Computed values

At the DFT-r2SCAN level, orthorhombic V2CrCo3 (Cmmm) shows a d ln μ/d ln V of the magnetic moment μ of 0.99 and a modulus of hydrostatic compression of 199 GPa.